{"formula": "ScMo2B6", "sg": "R-3m", "xc": "linear response in r2SCAN", "r2SCAN electron-phonon coupling strength": 0.70}
{"formula": "SrPtPb", "sg": "Pnma", "xc": "linear response in r2SCAN", "r2SCAN electron-phonon coupling strength": 0.39}
{"formula": "MoH2", "sg": "No. 225", "xc": "linear response in r2SCAN", "r2SCAN electron-phonon coupling strength": 0.98}
{"formula": "Y3GaAlSi4", "sg": "No. 156", "xc": "linear response in r2SCAN", "r2SCAN electron-phonon coupling strength": 0.71}
{"formula": "Mo2CuBe3", "sg": "No. 166", "xc": "linear response in r2SCAN", "r2SCAN electron-phonon coupling strength": 0.40}
{"formula": "Sr2GaSn", "sg": "No. 38", "xc": "linear response in r2SCAN", "r2SCAN electron-phonon coupling strength": 0.21}
{"formula": "SrAl4", "sg": "No. 139", "xc": "linear response in r2SCAN", "r2SCAN electron-phonon coupling strength": 0.35}
{"formula": "BaNb4O5F", "sg": "No. 123", "xc": "linear response in r2SCAN", "r2SCAN electron-phonon coupling strength": 0.30}
{"formula": "LiYRh4", "sg": "F-43m", "xc": "linear response in r2SCAN", "r2SCAN electron-phonon coupling strength": 1.77}
{"formula": "CaGaSi", "sg": "No. 187", "xc": "linear response in r2SCAN", "r2SCAN electron-phonon coupling strength": 1.08}
{"formula": "Na2PdCuH6", "sg": "Fm-3m", "xc": "linear response in r2SCAN", "r2SCAN electron-phonon coupling strength": 0.46}
{"formula": "LaCuAl4Si2", "sg": "No. 123", "xc": "linear response in r2SCAN", "r2SCAN electron-phonon coupling strength": 0.60}
{"formula": "Ba2Sr2Sn3Si", "sg": "No. 44", "xc": "linear response in r2SCAN", "r2SCAN electron-phonon coupling strength": 0.18}
{"formula": "Li2CuAl", "sg": "No. 216", "xc": "linear response in r2SCAN", "r2SCAN electron-phonon coupling strength": 0.37}
{"formula": "PaPt5Si", "sg": "No. 123", "xc": "linear response in r2SCAN", "r2SCAN electron-phonon coupling strength": 0.48}
{"formula": "Li2HgPb", "sg": "No. 225", "xc": "linear response in r2SCAN", "r2SCAN electron-phonon coupling strength": 1.00}